1. bare, unpassivated (101) surface of the anatase polymorph of TiO$_{2}$, surface Ti atom (bonded to 5 O, and to Cl of the adsorbate; 0.6 Å below the adsorbate-free surface's top heavy atom) beside reacted SiCl4 (split into Cl3Si (on O and Ti) and Cl (on Ti)), coverage 0.86 per nm²: PBEsol ΔSCF on r2SCAN+rVV10 geometries (remark: its lab check passed, but had no case like this; its calibration, in a metal, may not carry over; other products may be lower; less sure for a transition metal in a compound) Ti 2p3/2 BE (vs. E$_{vac}$ of the adsorbate-free surface, one-point calibration to experiment) 463.12 eV
2. TiN(111)/orthorhombic Hf$_{0.5}$Zr$_{0.5}$O$_{2}$/TiN(111) stack, Ti atom (bonded to 2 O at 1.97 to 2.21 Å, 3 N at 1.99 to 2.10 Å and 1 F at 2.22 Å; bonded to the added F; in the electrode's outer plane that the polarization points towards) at interstitial F (1.1 Å outside the electrode's outer plane that the polarization points towards) in a stack: LAK ΔSCF on r2SCAN geometries (remark: atoms' shifts narrowly missed their lab check; one small model of the interface; the stack's own moments are left out) Fermi-level-referenced Ti 2p3/2 binding energy (calibrated with one measured line) 454.74 eV, Ti 2p CLS vs. the average BE in the defect-free electrode interior -0.25 eV
3. amorphous Ta$_{2}$O$_{5}$ layer between (001)-oriented TiN electrodes with an additional 5.2 oxygen atoms per square nanometre, Ti atom (bonded to 5 N at 1.99 to 2.16 Å; 2.2 Å from the defect's centre; in the electrode's outer plane) at C on O's site (in the electrode's outer plane) in a stack: LAK ΔSCF on r2SCAN geometries (remark: atoms' shifts narrowly missed their lab check; one small model of the interface; includes a wider rearrangement of the stack; atoms move off their sites) Fermi-level-referenced Ti 2p3/2 binding energy (calibrated with one measured line) 455.48 eV, Ti 2p CLS vs. the average BE in the defect-free electrode interior 0.56 eV
4. clean C54 TiSi$_{2}$(001) surface, Ti atom (bonded to 4 Br, and to 2 Si and 2 Ti of the surface) of intact adsorbed TiBr4, coverage 0.64 per nm²: RPBE ΔSCF on r2SCAN+rVV10 geometries (remark: its lab check passed, but had no case like this; the thin slab distorts; the surface is metastable, as it has a lower form; partly dissociated, with a bond stretched by over 18%; its calibration, in a metal, may not carry over; less sure for a transition metal in a compound) Ti 2p3/2 core-level binding energy relative to E$_{F}$ (calibrated against one experimental peak) 454.32 eV